{"compound": "Ni2PtAg3Bi6", "space_group": "R-3", "system": "-1% biaxial strain in the (0001) plane", "method": "GGA-PBEsol", "V/N [Å^3/atom]": 22.4}